DFT results

Formula & Space group & Method & Remark & Result \\
\hline
Y4Ir4Ga & C2/m & r²SCAN & - & elastic stiffness C46 1.5 GPa \\
OsC6N4H8Cl4 & P-1 & r2SCAN+rVV10 & - & elastic stiffness C24 -0.9 GPa; elastic stiffness C25 0.3 GPa; elastic stiffness C26 0.3 GPa; elastic stiffness C34 4.1 GPa; elastic stiffness C35 7.2 GPa; elastic stiffness C36 -2.6 GPa \\
BaSr4InAl5 & P-6m2 & r²SCAN & - & elastic stiffness C11 63.6 GPa; elastic stiffness C12 17.8 GPa; elastic stiffness C13 20.9 GPa; elastic stiffness C33 61.1 GPa; elastic stiffness C44 17.9 GPa \\
Fe3OF5 & C2/m & r2SCAN+U & - & elastic stiffness C46 15.6 GPa \\
Ba2AuScO4 & P4/mmm & r²SCAN & - & elastic stiffness C11 173 GPa; elastic stiffness C12 54.7 GPa; elastic stiffness C13 50.3 GPa; elastic stiffness C33 224 GPa; elastic stiffness C44 14.5 GPa; elastic stiffness C66 59.8 GPa \\
Ba2SrBi2 & Cmc21 & r2SCAN+rVV10 & - & elastic stiffness C44 10.9 GPa; elastic stiffness C55 17.7 GPa; elastic stiffness C66 19.2 GPa \\
AgCdO2 & C2/m & r²SCAN & - & elastic stiffness C11 170 GPa; elastic stiffness C12 111 GPa; elastic stiffness C13 102 GPa; elastic stiffness C22 192 GPa; elastic stiffness C23 103 GPa; elastic stiffness C33 158 GPa \\
NaCaP3O9 & P-1 & r²SCAN & - & elastic stiffness C44 27.1 GPa; elastic stiffness C55 30.9 GPa; elastic stiffness C66 27.7 GPa; elastic stiffness C14 8.3 GPa; elastic stiffness C15 -0.1 GPa; elastic stiffness C16 -19.6 GPa \\
CuIn2F8 & C2/m & r²SCAN & - & elastic stiffness C11 237 GPa; elastic stiffness C12 54.5 GPa; elastic stiffness C13 77.8 GPa; elastic stiffness C22 184 GPa; elastic stiffness C23 29.1 GPa; elastic stiffness C33 67.9 GPa \\
MgAg6Al & P-6m2 & r²SCAN & - & elastic stiffness C11 139 GPa; elastic stiffness C12 97.9 GPa; elastic stiffness C13 63.6 GPa; elastic stiffness C33 167 GPa; elastic stiffness C44 18.2 GPa \\
Te3Cl2 & P21/c & r2SCAN+rVV10 & - & elastic stiffness C46 0.0 GPa \\
W2TeS3 & P-6m2 & r2SCAN+rVV10 & - & elastic stiffness C11 225 GPa; elastic stiffness C12 53.7 GPa; elastic stiffness C13 10.7 GPa; elastic stiffness C33 49.7 GPa; elastic stiffness C44 15.6 GPa \\
RhAl7 & Fm-3m & r²SCAN & - & elastic stiffness C11 221 GPa; elastic stiffness C12 69.7 GPa; elastic stiffness C44 31.2 GPa \\
alpha-Ta5Si3 & I4/mcm & r²SCAN & - & elastic stiffness C11 437 GPa; elastic stiffness C12 148 GPa; elastic stiffness C13 123 GPa; elastic stiffness C33 372 GPa; elastic stiffness C44 100 GPa; elastic stiffness C66 150 GPa \\
Ba2SrCrN4 & Pmmn & r²SCAN & elastically unstable & elastic stiffness C11 114 GPa; elastic stiffness C12 54.6 GPa; elastic stiffness C13 21.9 GPa; elastic stiffness C22 144 GPa; elastic stiffness C23 69.8 GPa; elastic stiffness C33 117 GPa \\
C14H16 & P-1 & r2SCAN+rVV10 & - & elastic stiffness C24 0.3 GPa; elastic stiffness C25 1.6 GPa; elastic stiffness C26 -0.6 GPa; elastic stiffness C34 -2.5 GPa; elastic stiffness C35 -1.8 GPa; elastic stiffness C36 0.5 GPa \\
LaRhPdAu & Pmmm & r²SCAN & - & elastic stiffness C44 57.3 GPa; elastic stiffness C55 46.3 GPa; elastic stiffness C66 48.0 GPa \\
IrPtZnGa & Pmmm & r²SCAN & - & elastic stiffness C44 121 GPa; elastic stiffness C55 90.1 GPa; elastic stiffness C66 94.4 GPa \\
Ba2MnCrO6 & C2/m & r2SCAN+U & - & elastic stiffness C11 161 GPa; elastic stiffness C12 63.1 GPa; elastic stiffness C13 28.6 GPa; elastic stiffness C22 163 GPa; elastic stiffness C23 31.7 GPa; elastic stiffness C33 257 GPa \\
Sc5PtIn4 & P4/mmm & r²SCAN & - & elastic stiffness C11 108 GPa; elastic stiffness C12 62.6 GPa; elastic stiffness C13 66.7 GPa; elastic stiffness C33 99.8 GPa; elastic stiffness C44 58.2 GPa; elastic stiffness C66 50.1 GPa \\
NaBa3AuO6 & R-3c & r²SCAN & - & elastic stiffness C11 158 GPa; elastic stiffness C12 70.6 GPa; elastic stiffness C13 52.3 GPa; elastic stiffness C33 151 GPa; elastic stiffness C44 43.7 GPa; elastic stiffness C14 -1.9 GPa \\
Ba2Mg2MnF10 & C2/m & r2SCAN+U & - & elastic stiffness C46 1.3 GPa \\
BaAu2Ga5 & C2/m & r²SCAN & - & elastic stiffness C11 115 GPa; elastic stiffness C12 50.7 GPa; elastic stiffness C13 55.7 GPa; elastic stiffness C22 126 GPa; elastic stiffness C23 41.3 GPa; elastic stiffness C33 83.4 GPa \\
Fe3(PO4)2·4H2O & P21/c & r2SCAN+U & - & elastic stiffness C44 35.6 GPa; elastic stiffness C55 30.4 GPa; elastic stiffness C66 37.4 GPa; elastic stiffness C15 -11.8 GPa; elastic stiffness C25 -10.2 GPa; elastic stiffness C35 -19.4 GPa \\